Simulation summary

r2SCAN meta-GGA gives the (21$\bar{3}$4) face of lead tin sulfide PbSnS$_{2}$ (R$\bar{3}$m) a surface energy of 0.2 J/m2.
r2SCAN meta-GGA predicts that the (100) surface of Mg4CdS5 (I-4m2) has a surface energy of 0.6 J/m2.
linear response in r²SCAN gives Mg3B5C (Cmmm) an electron-phonon coupling λ of 0.42.
r²SCAN, of the electrons alone, at long wavelengths gives Ca$_{2}$BeSiF$_{2}$ (P6$_{3}$/mmc) a birefringence of 0.853 and a refractive index of 2.565.
r²SCAN+rVV10 gives SnGeTeSe (Pmn2$_{1}$) a density of 6.05 g/cm³ and a cohesive energy of 3.41 eV/atom.
r2SCAN meta-GGA predicts that GeB$_{3}$ (Imma) has a bulk modulus of 152 GPa.
derived from perturbation theory for the dielectric response (r²SCAN) predicts that vanadium(V) oxide (I4/mmm) has a largest principal Born charge of V of 15.04 e and a largest principal refractive index of 3.18.
r²SCAN+rVV10 gives B2BiAs (P-4m2) (temperature: 300) a lattice thermal conductivity along c at 300 K by the Boltzmann equation in r2SCAN of 85.89 W/(m K).
r2SCAN meta-GGA predicts that the (101) face of lithium nickel phosphide LiNi$_{2}$P$_{2}$ (I4/mmm) (without spin polarization) has a work function of 3.7 eV.
a fit to the RPA's screening (on r²SCAN's bands) predicts that NaCuAl2Te4 (Pc) has an inverse range of the screening of 1.12 Å⁻¹.
r2SCAN meta-GGA predicts that MgCo2O4 (Fd-3m) has a magnetic moment of 0.0 μB/atom.
Boltzmann transport with scattering in proportion to the density of states (r²SCAN's bands fitted to HSE06's, with spin-orbit coupling) gives hexagonal sodium phosphide (P6$_{3}$/mmc) (temperature: 600, bands: hse06, doping: 21) a Seebeck coefficient with 10²¹ holes per cm³ at 600 K, with scattering in proportion to the density of states of 127 μV/K.
r²SCAN+rVV10 gives the (011) face of lithium gallium silicide LiGa$_{6}$Si (Cmce) a surface energy of 1.1 J/m2.
r2SCAN meta-GGA gives TbMoN3 (I41) a formation energy of -1.1 eV/atom.
r2SCAN meta-GGA predicts that NbZn2Ga (P42/mmc) has a volume of 15 Å³/atom.
r2SCAN meta-GGA predicts that CuAuSe$_{3}$S (P2$_{1}$/m) has a magnetic moment of 0.0 μB/atom.
r2SCAN meta-GGA gives the (001) face of Mg$_{5}$In$_{6}$ intermetallic (C2/m) a work function of 3.9 eV.
r²SCAN+U gives aluminium vanadate (C222$_{1}$) a volume of 20 Å³/atom.
r2SCAN meta-GGA predicts that scandium molybdate (Pbcn) has a shear modulus of 24 GPa and a Young's modulus of 57 GPa.
r2SCAN meta-GGA predicts that Ge$_{4}$MoReN$_{8}$ (Pmma) has a bulk modulus of 102 GPa.
r²SCAN+rVV10 predicts that the thallium indium selenide Tl$_{3}$InSe$_{4}$ (I$\bar{4}$2m) has a shear modulus of 16 GPa and a Young's modulus of 40 GPa.
r2SCAN meta-GGA predicts that the (011) surface plane of YTaRhIrSb2 (I2_12_12_1) (remark: may be polar) has a surface energy of 1.7 J/m2.
HSE06 hybrid DFT predicts that ScHO (P2$_{1}$/c) has a volume of 11 Å³/atom.
r²SCAN+rVV10 gives the mercury molybdenum oxide Hg$_{3}$MoO$_{4}$ (P2/c) a formation energy of -1.1 eV/atom.